We ran DFT-LDA on Li3NbTe2S2 (space group Cmm2) (remark: doubtful: it includes the strain energy of another functional's geometry) and found that its alloy formation enthalpy from the P-43m parent compounds Li3NbS4 and Li3NbTe4 is -12.07 meV atom⁻¹.